DFT results

compound & symmetry & theory & volume [Å³ per atom] \\
\hline
ordered Fe2Si1.5Ge1.5 & C222 & CHGNet 0.3.0+D3(BJ) (machine-learned potential) & 13 \\
ordered Zr0.5Ti0.5O2 & Pmmm & PBEsol & 12 \\